{"compound": "Y2GaSi2", "space_group": "C2/m", "method": "r²SCAN", "Si–Si nearest-neighbor distance [Å]": 2.30, "shortest Ga–Si distance [Å]": 2.41, "shortest Y–Si distance [Å]": 2.90}
{"compound": "C12H10Br2N2Zn", "space_group": "P-1", "method": "r²SCAN+rVV10", "shortest H–C distance [Å]": 1.08, "shortest N–C distance [Å]": 1.29, "shortest N–Zn distance [Å]": 2.04, "shortest Zn–Br distance [Å]": 2.33}
{"compound": "Sr2Rh4Bi3Sb", "space_group": "P-4m2", "method": "r²SCAN", "shortest Rh–Bi distance [Å]": 2.68, "shortest Rh–Sb distance [Å]": 2.68, "shortest Sr–Rh distance [Å]": 3.56}
{"compound": "Rb2USi3O9", "space_group": "P63/m", "method": "r²SCAN+U", "shortest Si–O distance [Å]": 1.61, "shortest U–O distance [Å]": 2.26, "shortest Rb–O distance [Å]": 2.96}
{"compound": "CmIO5", "space_group": "C2/c", "method": "r²SCAN", "shortest I–O distance [Å]": 1.81, "nearest-neighbour distance d(Cm–O) [Å]": 2.27}
{"compound": "ZrNbGaC", "space_group": "P-6m2", "method": "r²SCAN", "shortest Nb–C distance [Å]": 2.21, "shortest Zr–C distance [Å]": 2.28, "shortest Nb–Ga distance [Å]": 2.83, "shortest Zr–Ga distance [Å]": 2.95}
{"compound": "Zr5CoAu2", "space_group": "Pbam", "method": "r²SCAN", "shortest Zr–Co distance [Å]": 2.50, "shortest Zr–Au distance [Å]": 2.80}
{"compound": "Ba3MgAg2", "space_group": "P4/mmm", "method": "r²SCAN", "shortest Ba–Ag distance [Å]": 3.51, "shortest Ba–Mg distance [Å]": 3.79}
{"compound": "RbCdAuS2", "space_group": "Pcca", "method": "r²SCAN+rVV10", "shortest Au–S distance [Å]": 2.31, "shortest Cd–S distance [Å]": 2.60, "shortest Rb–S distance [Å]": 3.37}
{"compound": "YAgS2", "space_group": "R-3m", "method": "r²SCAN+rVV10", "shortest Ag–S distance [Å]": 2.34, "shortest Y–S distance [Å]": 2.73}
{"compound": "MgV3Ru4", "space_group": "P4/mmm", "method": "r²SCAN", "shortest V–Ru distance [Å]": 2.49, "shortest Mg–Ru distance [Å]": 2.76}
{"compound": "Zn2InGa6", "space_group": "P4/mmm", "method": "r²SCAN", "Zn–Zn nearest-neighbor distance [Å]": 2.48, "shortest Zn–Ga distance [Å]": 2.68, "Ga–Ga nearest-neighbor distance [Å]": 2.77, "shortest Zn–In distance [Å]": 3.04}
{"compound": "Ba12P6N", "space_group": "R-3", "method": "r²SCAN+rVV10", "shortest Ba–N distance [Å]": 2.82, "shortest Ba–P distance [Å]": 3.14}
{"compound": "CaLa8Rh4", "space_group": "C2/m", "method": "r²SCAN", "shortest La–Rh distance [Å]": 2.85, "shortest Ca–La distance [Å]": 4.11}
{"compound": "BeICl", "space_group": "C2/m", "method": "r²SCAN+rVV10", "shortest Be–Cl distance [Å]": 2.03, "shortest Be–I distance [Å]": 2.42}
{"compound": "Zr3PTe3", "space_group": "P2_1/m", "method": "r²SCAN+rVV10", "shortest Zr–P distance [Å]": 2.56, "shortest Zr–Te distance [Å]": 2.87}
{"compound": "LaPd2", "space_group": "P6/mmm", "method": "r²SCAN", "Pd–Pd nearest-neighbor distance [Å]": 2.61, "shortest La–Pd distance [Å]": 3.24}
{"compound": "Ni5Pt2Si3", "space_group": "Cmc2_1", "method": "r²SCAN", "shortest Ni–Si distance [Å]": 2.24, "shortest Pt–Si distance [Å]": 2.37}
{"compound": "Sr2CuPuS5", "space_group": "Cmc21", "method": "r²SCAN", "shortest Cu–S distance [Å]": 2.24, "shortest Pu–S distance [Å]": 2.62, "shortest Sr–S distance [Å]": 2.97}
{"compound": "Ca2Au4Ga3Sn", "space_group": "P-4m2", "method": "r²SCAN", "shortest Au–Ga distance [Å]": 2.49, "shortest Au–Sn distance [Å]": 2.74, "shortest Ca–Au distance [Å]": 3.36}
{"compound": "Y2Co4GaGe3", "space_group": "P-4m2", "method": "r²SCAN", "shortest Co–Ge distance [Å]": 2.33, "shortest Co–Ga distance [Å]": 2.38, "shortest Y–Co distance [Å]": 3.06}
{"compound": "BaCu2CdF8", "space_group": "I422", "method": "r²SCAN", "shortest Cu–F distance [Å]": 1.89, "shortest Cd–F distance [Å]": 2.35, "shortest Ba–F distance [Å]": 2.63}
{"compound": "Mg2CuAuAs2", "space_group": "Pm", "method": "r²SCAN", "shortest Cu–As distance [Å]": 2.50, "shortest Mg–Cu distance [Å]": 2.57, "shortest Au–As distance [Å]": 2.64, "shortest Mg–Au distance [Å]": 2.64}
{"compound": "Fe7Sb10O18Br8", "space_group": "P-1", "method": "r²SCAN+U+rVV10", "shortest Fe–O distance [Å]": 1.91, "shortest Sb–O distance [Å]": 1.94, "shortest Fe–Br distance [Å]": 2.61}